Simulation summary

r²SCAN-L run on orthorhombic W2RuPt3Ni2 [Fmmm] finished: electronic density of states near the Fermi level (within about 0.4 eV) = 1.063 states/eV per atom
r²SCAN+SOC run on Ta6Cd3Ag [Amm2] finished: electronic density of states near the Fermi level (within about 0.4 eV) = 0.524 states/eV per atom
r²SCAN+rVV10+SOC run on tetragonal Nb2Te [P4/nmm] finished: electronic density of states near the Fermi level (within about 0.4 eV) = 0.630 states/eV per atom
DFT-PBEsol run on hexagonal Ti6InBi [P-6m2] finished: electronic density of states near the Fermi level (within about 0.4 eV) = 1.285 states/eV per atom, ω_max(Γ) of the simulation cell = 261.6 cm⁻¹
mBEEF run on tetragonal Pt2CuAl [P4/mbm], on the lattice of Pt2PdAl finished: electronic density of states near the Fermi level (within about 0.4 eV) = 0.383 states/eV per atom
r²SCAN+SOC run on Y4Ir2AgAuC2 [I4/mmm] finished: electronic density of states near the Fermi level (within about 0.4 eV) = 0.319 states/eV per atom
r²SCAN-L run on orthorhombic LaCuGa [Imm2], on the lattice of LaPdGa finished: electronic density of states near the Fermi level (within about 0.4 eV) = 0.605 states/eV per atom
DFT-r2SCAN run on orthorhombic TaVIr2O8 [Immm] finished: electronic density of states near the Fermi level (within about 0.4 eV) = 0.308 states/eV per atom, spin polarisation in the vicinity of the Fermi level = 25.91 %, maximum spin magnetic moment on a single atom = 1.074 μ_B